{"compound": "fcc Pt(100) on an orthorhombic Bi2S3(100) substrate, fit 2", "method": "r2SCAN+rVV10 with HSE06 band edges", "remark": "this method failed a lab check: a barrier's change between two metals on one substrate", "n-type Schottky barrier height [eV]": 0.299, "p-type Schottky barrier height [eV]": 1.33}
{"compound": "Pm-3m BaMoO3(111) on P-3m1 CaCd2P2(0001)", "method": "r2SCAN+rVV10 with HSE06 band edges", "remark": "this method failed a lab check: a barrier's change between two metals on one substrate", "n-type Schottky barrier height [eV]": 0.515, "p-type Schottky barrier height [eV]": 1.10}
{"compound": "hcp Lu(0001) on a tetragonal ZrO2(101) substrate", "method": "r2SCAN+rVV10 with HSE06 band edges", "remark": "this method failed a lab check: a barrier's change between two metals on one substrate", "n-type Schottky barrier height [eV]": 0.988, "p-type Schottky barrier height [eV]": 4.70}
{"compound": "Pd(001) deposited on Ga2O3(0001) (corundum structure)", "method": "r2SCAN+rVV10 with HSE06 band edges", "n-type Schottky barrier height [eV]": 2.17, "lab value": "Pd on Ga2O3 (β): Schottky barrier for electrons 1.27 eV (1.1e+17 carriers per cm³, n-type, e-beam evaporated contact, ideality factor 1.05, I-V)"}
{"compound": "Pnma TiSi(001) on P21/c Ba2Bi2O5(100)", "method": "r2SCAN+rVV10 with HSE06 band edges", "remark": "this method failed a lab check: a barrier's change between two metals on one substrate", "n-type Schottky barrier height [eV]": 0.586, "p-type Schottky barrier height [eV]": 2.14}
{"compound": "1L antimonene supported on Ta2Se", "method": "r2SCAN+rVV10 with HSE06 band edges", "remark": "this method failed a lab check: a barrier's change between two contacts, against spectra", "n-type Schottky barrier height [eV]": 0.545, "p-type Schottky barrier height [eV]": 0.924}
{"compound": "Ag(111) deposited on Y2Si2O7(110) (thortveitite type)", "method": "r2SCAN+rVV10 with HSE06 band edges", "n-type Schottky barrier height [eV]": 2.74}
{"compound": "fcc Au(110) on an orthorhombic Sr2Si(010) substrate, fit 2", "method": "r2SCAN+rVV10 with HSE06 band edges", "remark": "this method failed a lab check: a barrier's change between two metals on one substrate", "n-type Schottky barrier height [eV]": 0.429, "p-type Schottky barrier height [eV]": 0.363}
{"compound": "rhombohedral Bi(0001) on a trigonal La2O2S(0001) substrate", "method": "r2SCAN+rVV10 with HSE06 band edges", "remark": "this method failed a lab check: a barrier's change between two metals on one substrate", "n-type Schottky barrier height [eV]": 2.43, "p-type Schottky barrier height [eV]": 1.66}
{"compound": "hexagonal Ta2AlC(0001) on a cubic ZrOS(110) substrate", "method": "r2SCAN+rVV10 with HSE06 band edges", "remark": "this method failed a lab check: a barrier's change between two metals on one substrate", "n-type Schottky barrier height [eV]": 0.792, "p-type Schottky barrier height [eV]": 2.69}
{"compound": "tetragonal TaP(101) on a tetragonal CdZnTe2(100) [zincblende (110)] substrate, fit 2", "method": "r2SCAN+rVV10 with HSE06 band edges", "remark": "this method failed a lab check: a barrier's change between two metals on one substrate", "n-type Schottky barrier height [eV]": 0.512, "p-type Schottky barrier height [eV]": 1.02}
{"compound": "bcc Nb(110) on a monoclinic YTaO4(010) substrate", "method": "r2SCAN+rVV10 with HSE06 band edges", "remark": "this method failed a lab check: a barrier's change between two metals on one substrate", "n-type Schottky barrier height [eV]": 1.21, "p-type Schottky barrier height [eV]": 4.43}
{"compound": "fcc Al(111) on a trigonal MgI2(0001) substrate", "method": "r2SCAN+rVV10 with HSE06 band edges", "remark": "this method failed a lab check: a barrier's change between two metals on one substrate", "n-type Schottky barrier height [eV]": 1.26, "p-type Schottky barrier height [eV]": 2.88}
{"compound": "α2-Ti3Al(0001) on a rhombohedral CaPdF6(01-12) substrate", "method": "r2SCAN+rVV10 with HSE06 band edges", "remark": "this method failed a lab check: a barrier's change between two metals on one substrate", "n-type Schottky barrier height [eV]": 0.985, "p-type Schottky barrier height [eV]": 3.45}
{"compound": "hexagonal AuSn(10-11) on a tetragonal Ba2OTe(001) substrate", "method": "r2SCAN+rVV10 with HSE06 band edges", "remark": "this method failed a lab check: a barrier's change between two metals on one substrate", "n-type Schottky barrier height [eV]": 0.963, "p-type Schottky barrier height [eV]": 1.45}
{"compound": "1L MoS2 supported on As(0001)", "method": "r2SCAN+rVV10 with HSE06 band edges", "remark": "this method failed a lab check: a barrier's change between two contacts, against spectra", "n-type Schottky barrier height [eV]": 0.245, "p-type Schottky barrier height [eV]": 1.83}
{"compound": "hexagonal ZrB2(10-11) on a tetragonal InGaP2(112) [zincblende (110)] substrate", "method": "r2SCAN+rVV10 with HSE06 band edges", "remark": "this method failed a lab check: a barrier's change between two metals on one substrate", "n-type Schottky barrier height [eV]": 0.734, "p-type Schottky barrier height [eV]": 1.05}
{"compound": "fcc Al(111) on a rhombohedral MgPSe3(0001) substrate", "method": "r2SCAN+rVV10 with HSE06 band edges", "remark": "this method failed a lab check: a barrier's change between two metals on one substrate", "n-type Schottky barrier height [eV]": 1.34, "p-type Schottky barrier height [eV]": 1.66}
{"compound": "β-Mo2N(001) on a triclinic Nb2Se9(001) substrate", "method": "r2SCAN+rVV10 with HSE06 band edges", "remark": "this method failed a lab check: a barrier's change between two metals on one substrate", "n-type Schottky barrier height [eV]": 0.521, "p-type Schottky barrier height [eV]": 0.967}
{"compound": "fcc Pb(110) on a cubic CoCr2O4(110) substrate", "method": "r2SCAN+rVV10 with HSE06 band edges", "remark": "this method failed a lab check: a barrier's change between two metals on one substrate", "n-type Schottky barrier height [eV]": 1.84, "p-type Schottky barrier height [eV]": 2.02}
{"compound": "orthorhombic TiSi(001) on a tetragonal HgCdTe2(100) [zincblende (110)] substrate", "method": "r2SCAN+rVV10 with HSE06 band edges", "remark": "this method failed a lab check: a barrier's change between two metals on one substrate", "n-type Schottky barrier height [eV]": -0.394, "p-type Schottky barrier height [eV]": 0.826}
{"compound": "hexagonal Hf(0001) on a tetragonal Cu2CdSiTe4(103) substrate", "method": "r2SCAN+rVV10 with HSE06 band edges", "remark": "this method failed a lab check: a barrier's change between two metals on one substrate", "n-type Schottky barrier height [eV]": 0.708, "p-type Schottky barrier height [eV]": 0.432}
{"compound": "cubic MgAg(100) on a CaFe2O4-type SrY2O4(001) substrate", "method": "r2SCAN+rVV10 with HSE06 band edges", "remark": "this method failed a lab check: a barrier's change between two metals on one substrate", "n-type Schottky barrier height [eV]": 0.625, "p-type Schottky barrier height [eV]": 4.68}
{"compound": "cubic PdCu3(110) on a cubic GaP(110) substrate", "method": "r2SCAN+rVV10 with HSE06 band edges", "remark": "this method failed a lab check: a barrier's change between two metals on one substrate", "n-type Schottky barrier height [eV]": 1.46, "p-type Schottky barrier height [eV]": 0.749}
{"compound": "cubic LaMg(110) on a cubic GaP(110) substrate", "method": "r2SCAN+rVV10 with HSE06 band edges", "remark": "this method failed a lab check: a barrier's change between two metals on one substrate", "n-type Schottky barrier height [eV]": 1.03, "p-type Schottky barrier height [eV]": 1.18}
{"compound": "cubic ErSb(100) on a rock-salt LiH(100) substrate", "method": "r2SCAN+rVV10 with HSE06 band edges", "remark": "this method failed a lab check: a barrier's change between two metals on one substrate; 4f levels left out", "n-type Schottky barrier height [eV]": 1.64, "p-type Schottky barrier height [eV]": 2.32}
{"compound": "GaN/a-Al0.9La0.1O1.5 interface", "method": "r2SCAN with hybrid band edges", "remark": "a learned potential made the glass; this method failed a lab check: barrier for electrons", "conduction-edge offset (Al0.9La0.1O1.5 minus GaN) [eV]": 2.56}
{"compound": "L12 NbRh3(100) on a fluorite CaF2(111) substrate, fit 3", "method": "r2SCAN+rVV10 with HSE06 band edges", "remark": "this method failed a lab check: a barrier's change between two metals on one substrate", "n-type Schottky barrier height [eV]": 2.77, "p-type Schottky barrier height [eV]": 6.73}
{"compound": "Ir(111) deposited on Al2O3(0001) (corundum structure)", "method": "r2SCAN+rVV10 with HSE06 band edges", "n-type Schottky barrier height [eV]": 6.07}
{"compound": "cubic CoSi(100) on a cubic InP(100) substrate, fit 2", "method": "r2SCAN+rVV10 with HSE06 band edges", "remark": "this method failed a lab check: a barrier's change between two metals on one substrate", "n-type Schottky barrier height [eV]": 0.307, "p-type Schottky barrier height [eV]": 1.07}
{"compound": "fcc Au(111) on a hexagonal CaP(10-10) substrate", "method": "r2SCAN+rVV10 with HSE06 band edges", "remark": "this method failed a lab check: a barrier's change between two metals on one substrate", "n-type Schottky barrier height [eV]": 0.535, "p-type Schottky barrier height [eV]": 0.491}
{"compound": "C49 ZrSi2(010) on an orthorhombic SrGd2O4(001) substrate", "method": "r2SCAN+rVV10 with HSE06 band edges", "remark": "this method failed a lab check: a barrier's change between two metals on one substrate; 4f levels left out", "n-type Schottky barrier height [eV]": 1.98, "p-type Schottky barrier height [eV]": 3.11}